With r²SCAN+rVV10, we obtain for the reaction CH3* + H* → CH4(g) (recombinative desorption) at two bonded surface atoms (Ga-CH3 and N-H) on otherwise bare GaN(10-10) with its in-plane lattice constants changed by −1.5% (in-plane supercell area 1.28 nm²) a q_Bader of the reacting Ga atom at the TS of 1.66 e, a q_Bader of the reacting N atom at the TS of -1.62 e, a q_Bader of the reacting H atom at the TS of 0.35 e and a q_Bader of the reacting C atom at the TS of -0.47 e.